| compound | symmetry | system | functional | remark | result | lab value |
|---|---|---|---|---|---|---|
| C6N6O3 | P63/m | at a pressure of 1 GPa | mTASK | - | theoretical band gap 3.24 eV | - |
| InGa3As2Sb2 | R3m | with the lattice vectors of InAl3As2Sb2 | r2SCAN | without LO-TO splitting | highest zone-center phonon frequency 252 cm-1 | - |
| ZrNbWN3 | P-3m1 | - | HSE06 | doubtful: it includes the strain energy of another functional's geometry | formation energy -0.95 eV/atom | - |
| 1T-niobium(IV) selenide | P-3m1 | at a pressure of 4 GPa | BEEF-vdW | without LO-TO splitting | highest zone-center phonon frequency 309 cm-1 | - |
| Mg4Ag3Ga | P4/mmm | - | SevenNet-l3i5 (machine-learned potential) | - | formation energy -0.22 eV/atom | - |
| hafnium titanate | Pmn21 | - | PBEsol | - | volume 9.3 Å³/atom | - |
| zinc silicon nitride | R3m | at a pressure of 6 GPa | r2SCAN | - | lattice constant a 3.025 Å; lattice constant c 15.41 Å; density 4.957 g/cm³; mean distance to the nearest neighbour 1.762 Å; shortest distance from N to its first shell of neighbours 1.635 Å; longest distance from N to its first shell of neighbours 2.068 Å | - |
| SnPb3SSe2Te | Pmm2 | - | HSE06 | - | volume 29.8 Å³/atom | - |
| Sr3InO | Pm-3m | -1% biaxial strain in the (001) plane | HSE06 | - | theoretical band gap 0.00 eV | - |
| SmTlSe2 | R-3m | - | r2SCAN | - | formation energy -1.47 eV/atom | - |
| La2Zn2AsSbO2 | P4mm | - | r2SCAN | - | hole mass (harmonic mean over directions) 0.310 m_e | - |
| Ca6SnPbNF | F-43m | - | SevenNet-0 (machine-learned potential) | - | lowest optical phonon at the zone centre (negative if imaginary) 42.46 cm⁻¹ | - |
| Sb4SSeTe4 | Cm | - | r2SCAN+D3(BJ) | - | mean electron effective mass 0.14 m_e | - |
| Sc2CAs | P63/mmc | - | LDA (VWN) | - | density of states within about 0.2 eV of the Fermi level 0.256 states/eV per atom | - |
| Li2CdSnSe2Te2 | C2 | with the lattice vectors of Li2CdGeSe2Te2 | PBEsol | - | theoretical smallest direct gap 1.061 eV | - |
| BaP4 | P21/c | - | r2SCAN | - | theoretical band gap 0.15 eV | - |
| Mg2Zn2SO3 | Cm | - | r2SCAN | - | density 3.951 g/cm³; mean distance to the nearest neighbour 2.014 Å; lattice constant a 11.27 Å; lattice constant b 3.421 Å; lattice constant c 5.773 Å; β of the conventional cell 101.6 ° | - |
| Ru3ZnSiGe | I4/mmm | - | PBEsol | - | density of states within about 0.4 eV of the Fermi level 0.612 states/eV per atom | - |
| Ta2WO8 | Cm | - | PBEsol | without LO-TO splitting | highest zone-center phonon frequency 981 cm-1 | - |
| La3SnP4 | Pm-3m | - | PET-OMAD-S (machine-learned potential) | - | formation energy -1.03 eV/atom | - |
| Sr5CaMg2Ag4 | I4/mmm | - | rMS-RPBEl | doubtful: it includes the strain energy of another functional's geometry | formation energy -0.13 eV/atom | - |
| CsRbHCl | R3m | +0.8% biaxial strain in the (0001) plane | LC-ωPBE | - | volume 35.4 Å³/atom | - |
| Fe4AsP | Imma | - | rev-vdW-DF2 | not the ground state; doubtful: it includes the strain energy of another functional's geometry | formation energy -0.23 eV/atom | - |
| dimercury difluoride | I4/mmm | at a pressure of 2 GPa | HSE06+D3 | - | lattice constant a 3.627 Å; lattice constant c 10.99 Å; density 10.08 g/cm³; change in volume -5.763 % | HgF (I4/mmm) at ambient pressure: a = 3.673, c = 10.884 Å, density = 8.73 g/cm³ (given as specific gravity) |
| YPd5Te | P4/mmm | - | PBEsol | doubtful: the average over energy may be far from the value at the Fermi level itself, and can even change the other way | density of states within about 0.2 eV of the Fermi level 0.396 states/eV per atom | - |
| BaPb2V6O18 | C2 | +4.5% shear strain between [001] and [010] | HISS | - | theoretical smallest direct gap 4.754 eV; energy relative to the unstrained cell 1.930 meV/atom; shear stress 0.921 GPa | - |
| platinum diantimonide | Fm-3m | - | BEEF-vdW | - | lowest optical phonon at the zone centre (negative if imaginary) 101.5 cm⁻¹ | - |
| TiVMoCo | F-43m | - | SCAN | - | density of states within about 0.2 eV of the Fermi level 0.582 states/eV per atom; mean Fermi velocity 2.473 10⁵ m/s | - |
| Ca10CuAg | I4/mmm | biaxially strained by -1.2% in the (110) plane | PBEsol | - | lowest optical phonon at the zone centre (negative if imaginary) 50.46 cm⁻¹ | - |
| ZrAl2Si | Cmcm | - | PET-MAD-S 1.6 (machine-learned potential) | - | volume 16.8 Å³/atom | - |
| Y2In2Se | R-3m | - | PBEsol | - | formation energy -0.95 eV/atom | - |
| Mn2OsSi | Pmmm | biaxially strained by -1.2% in the (100) plane | LDA | - | density of states within about 0.2 eV of the Fermi level 0.792 states/eV per atom; mean Fermi velocity 2.201 10⁵ m/s; spin polarisation near the Fermi level 61.42 %; largest spin moment on one atom 2.356 μB | - |